Calculated properties

1. Cu₂Ti [P6₃/mmc], (101̄0) facet, d_slab = 8.3 Å: HSE12 calculated band gap 0.00 eV
2. CoIr [R3̄m], (101̄1) facet, d_slab = 4.5 Å: hybrid DFT (HSE06) (remark: doubtful: the cells may be in different spin or electronic states, so their differences needn't come from the stated change) magnetic moment 1.18 μB per atom
3. ordered Hf₀.₅Zr₀.₅VSe₄ [C2/m], two-dimensional structure, 2L: HSE06+D3(BJ) magnetic moment 0.20 μB per atom
4. Sr₂H₃NO₆ [P6̄2m], nitrogen-site phosphorus (P_N), doped with 25% phosphorus: hybrid DFT (HSE06) lattice constant a 6.685 Å, lattice constant c 3.576 Å, mean distance from the doped site to its 3 nearest neighbours 1.469 Å, change in volume per atom 1.740 %
5. ZrAgScSe₄ [Imma], scandium-site aluminum (Al_Sc), 1/4 substitution: SevenNet-0 (machine-learned potential) substitution energy 2.15 eV
6. BiPd₈Pt₂ [C2/m], (1 0 0) facet, d_slab = 6.9 Å: DFT (r2SCAN) density of states within about 0.2 eV of the Fermi level 1.226 states/eV per atom
7. TlSe-type In₀.₅Ga₀.₅Te: DFT (PBEsol) bulk modulus 30 GPa
8. Ru₂BaGe₂ [Fddd], (1 0 0) facet, d_slab = 9.5 Å: hybrid DFT (HSE06) calculated band gap 0.00 eV
9. Bi₂La₄AsN₂ [C2/m], (0 1 0) facet, d_slab = 4.2 Å: r2SCAN+SOC density of states within about 0.2 eV of the Fermi level 0.530 states/eV per atom
10. ordered In₀.₂Al₀.₈P₀.₂Sb₀.₈ [I4̄], (1 0 0) facet, d_slab = 14.4 Å: TASK electron affinity 4.27 eV
11. Pt₃Co₇ [C2/m]: SevenNet-0 (machine-learned potential) bulk modulus 168 GPa
12. PbSnCrHf₆ [P6̄]: DFT (PBEsol) volume 20.7 Å³ per atom